Calculated properties

Task: estimate the r2SCAN+rVV10 result for orthorhombic SrSn2Te3 in Pmc2_1.
Answer: calculated minimum direct band gap 0.739 eV

Q: What does HISS give for the (11-20) surface of CsAgTeCl6 in P312 (3.5 Å film) (remark: doubtful: a missing or small moment may come from starting with too little spin, or none)?
A: The calculated minimum direct band gap is 0.574 eV.